Calculated properties

r2SCAN+rVV10 predicts that InGaSe2 (R3m) has a computed Kane energy of the transition across the least direct gap of 2.60 eV.

r2SCAN gives Mg₃SbAs (R3̄) a computed Kane energy of the transition across the least direct gap of 0.00 eV and a computed height of the onset of absorption above the band gap of 0.68 eV.

r2SCAN+rVV10 gives ZnSe₆ (C2) (gap: HSE06, wavelength: 589, thickness: 500) a computed Kane energy of the transition across the least direct gap of 1.18 eV.

r2SCAN+rVV10 gives ThTiBr8 (I-4) a computed Kane energy of the transition across the least direct gap of 0.01 eV.

r2SCAN+rVV10 gives Y6NiI10 (P-1) a computed Kane energy of the transition across the least direct gap of 0.28 eV.

r2SCAN predicts that Hg3BO3 (R-3c) has a computed Kane energy of the transition across the least direct gap of 0.04 eV.

r2SCAN predicts that LiBO2 (I-42d) (gap: HSE06, wavelength: 589, thickness: 500) has a computed Kane energy of the transition across the least direct gap of 0.00 eV.

r2SCAN predicts that beta-Mg3As2 (P-3m1) has a computed Kane energy of the transition across the least direct gap of 4.76 eV.

r2SCAN+rVV10 gives gamma′-gallium(II) selenide (R3̄m) a computed Kane energy of the transition across the least direct gap of 2.72 eV.

r2SCAN+rVV10 gives AgLiGe₂Te₃ (R3m) (gap: HSE06, wavelength: 589, thickness: 500) a computed Kane energy of the transition across the least direct gap of 2.55 eV.

r2SCAN gives As8O11 (P1) a computed Kane energy of the transition across the least direct gap of 0.90 eV.

r2SCAN+rVV10 gives Sn₄CaLi₄Te₇ (P2₁/m) a computed Kane energy of the transition across the least direct gap of 0.92 eV.

r2SCAN gives ReNbO₆ (I4mm) (gap: HSE06, wavelength: 589, thickness: 500) a computed Kane energy of the transition across the least direct gap of 0.00 eV.

r2SCAN predicts that calcium magnesium silicide (CaMgSi) (Pnma) has a computed Kane energy of the transition across the least direct gap of 0.00 eV and a computed height of the onset of absorption above the band gap of 0.84 eV.

r2SCAN+rVV10 gives InCs₂SbCl₆ (Fm3̄m) a computed Kane energy of the transition across the least direct gap of 8.94 eV.

r2SCAN gives AgMoO2(AsO4) (P212121) a computed Kane energy of the transition across the least direct gap of 0.02 eV.